Computed values

Crystal; Space group; Case; Method; γ_surf [J m-2]
Fe3GeSn; R-3m, no. 166; (10-11) face, 8.5 Å thick; GGA-PBEsol; 1.49
Y5PdIn4; P4/mmm; (101) surface, 13.8 Å film; r²SCAN; 1.23